First-principles data

Task: estimate the PBE0 result for Al on Hf's site next to Ta on Hf's site in HfO2 (Pca21) (remark: some electrons of Al_Hf–Ta_Hf(-3) may be the host's own).
Answer: (2−/3−) level relative to the valence band maximum 5.75 eV